Simulation summary

N segregated at the Σ7 (21-30)[0001] symmetric tilt grain boundary in hcp Ru, most stable interstitial segregation site, A = 0.61 nm² per solute atom by r²SCAN (remark: this method missed its lab check) => E_seg relative to an interstitial site in bulk Ru (negative if bound) -1.74 eV